Simulation summary

crystal	symmetry	system	expt.	theory	remark	result
CaPb2Nb3O9	P-3m1, #164	-	-	vdW-DF-C09	-	electronic density of states near the Fermi level (within about 0.4 eV) 0.346 states/eV per atom
Fe5Sn4Si	P4/mmm, #123	-	-	GGA-PBEsol	-	electronic density of states near the Fermi level (within about 0.2 eV) 0.586 states/eV per atom; spin polarisation in the vicinity of the Fermi level 16.70 %; highest spin moment of any atom 0.209 Bohr magnetons
Hf2CoNiSi2Ge2	P1, #1	P1 atomic arrangement with 50% mixed pairs	-	r²SCAN	-	D_calc 9.674 g/cm3; average nearest-neighbour interatomic distance 2.443 Å; length of lattice vector a 6.297 Å; length of lattice vector b 6.497 Å; lattice parameter c 6.580 Å
Cs4CuHgAs2	C2/m, #12	-	-	PET-OMAD-S (machine-learned potential)	without LO-TO splitting	highest optical phonon frequency at Γ 247 cm-1
AgIrRh4Ni2Al8	Imm2, #44	-	-	PET-OMat-S (machine-learned potential)	-	lowest q = 0 optical phonon frequency ν_opt (minus sign if imaginary) 91.05 cm-1
LaInGa	P63/mmc, #194	-	-	LDA	-	ΔHf -0.59 eV per atom
HfTaCoSi2	I-4m2	-	-	MACE-MPA-0 (machine-learned potential)	-	ΔHf -0.20 eV per atom
Mg2Pb2SSe3	P3m1, #156	-	-	GGA-PBEsol	-	ΔHf -0.76 eV per atom
TaNb2Si6	C222, #21	-	-	r²SCAN	-	cell volume per atom 14.5 Å³ per atom
Mn2Ir3Ge	P63/mmc	-	-	GGA-PBEsol	not the ground state	net magnetization 1.40 μB per atom
CsKLiSb	P21/m, #11	-	-	DD-r2SCANH	-	computed minimum direct band gap 2.362 eV
cubic TiS2	Fd-3m, #227	[001]–[110] shear strain: +3.38%	unstrained TiS2 (CdI2 type, P-3m1): band gap = 0.3 eV (single crystal)	rSCAN	-	computed electronic band gap 0.00 eV
Ge2N2O	Cmc21, #36	+1% axial strain in the [010] direction	-	mBJ	doubtful	harmonic mean of the directional hole effective masses 1.742 m0
2H-LiTaS2	-	-0.5% axial strain in the [1-100] direction	-	GGA-PBEsol	-	cell volume per atom 15.3 Å³ per atom
In2Ga5P7	R3m	-	-	GGA-PBEsol	-	CBM effective mass 0.16 m0
La3Cu3Sb4	I-43d, #220	-	-	r²SCAN	-	threshold energy for strong absorption (10 per micrometer) 1.270 eV; R at 589 nm 49.75 %; refractive index at 589 nm 4.298; k at 589 nm 2.479; refractive index at 193 nm 1.236; k at 193 nm 2.310
TiNb2Al	P42/mmc	-	-	GGA-PBEsol	-	cell volume per atom 16.7 Å³ per atom
Sc3VIr4	R-3m, #166	-	-	TM	-	electronic density of states near the Fermi level (within about 0.2 eV) 0.593 states/eV per atom; spin polarisation in the vicinity of the Fermi level 63.34 %; highest spin moment of any atom 1.549 Bohr magnetons
CaLaIr4As4	P4/mmm	+4.5% biaxial strain in the (001) plane	-	HSE	-	computed electronic band gap 0.00 eV
Ti2SiMoC4	P3m1	-3% biaxial strain in the (0001) plane	-	LDA	-	electronic density of states near the Fermi level (within about 0.4 eV) 0.370 states/eV per atom
Sn3Hf3C4Ge2	Pmm2, #25	-	-	SevenNet-0 (machine-learned potential)	doubtful: it relaxed to a cell whose proportions differ from the given one's by over 8%	ΔHf 0.12 eV per atom
HfZrS2Se2	P2/m, #10	-	-	rev-vdW-DF2	-	cell volume per atom 23.6 Å³ per atom
ReWZr2S8	P3m1, #156	-	-	rVV10	-	cell volume per atom 20.6 Å³ per atom
VPtGe	P21/m, #11	-	-	SevenNet-l3i5 (machine-learned potential)	doubtful: it relaxed to a cell whose proportions differ from the given one's by over 8%	cell volume per atom 14.5 Å³ per atom
Zr3VGa2C2	P-3m1, #164	-	-	r²SCAN	-	cell volume per atom 15.7 Å³ per atom
Ti3VCN	Amm2, #38	-	-	HSE	-	computed electronic band gap 0.00 eV
Ba2CaSb2	P-3m1, #164	-	-	r²SCAN	-	lowest q = 0 optical phonon frequency ν_opt (minus sign if imaginary) 57.40 cm-1
AgFeSnSe4	Imma	-	-	GGA-PBEsol	-	electronic density of states near the Fermi level (within about 0.4 eV) 0.634 states/eV per atom; spin polarisation in the vicinity of the Fermi level -46.97 %; highest spin moment of any atom 0.868 Bohr magnetons
Rb4BeAsP	P1, #1	-	-	GGA-PBEsol	-	aggregate shear-wave velocity VS 1.570 km/s; Debye temperature from elastic wave velocities 158.0 K
TaNbPd3	P4mm, #99	-	-	r²SCAN	-	ΔHf -0.38 eV per atom
GaSbSe	Cm	at 1 GPa	-	HSE	-	computed minimum direct band gap 2.122 eV
Sn3Ge7Si2	Cm, #8	ε_biax = -2% in the (010) plane	-	r²SCAN	-	electronic density of states near the Fermi level (within about 0.4 eV) 0.078 states/eV per atom; E_strain 10.02 meV atom⁻¹; direction-averaged in-plane stress σip (positive for tension) -3.162 GPa